{"compound": "bare Cu(100) surface", "system": "surface Cu atom (bonded to 9 Cu, and to W of the adsorbate; 0.3 Å below the adsorbate-free surface's top heavy atom) beside the adsorbed product of the step WCl5 → WCl4* + Cl*, coverage 0.99 per nm²", "method": "r²SCAN on r²SCAN+rVV10 geometries", "remark": "may be in another magnetic state; the product may have lower forms", "Bader atomic charge q(Cu) in the electronic ground state [e]": -0.24, "q_Bader(Cu) with the core hole (hole charge included) [e]": 0.22}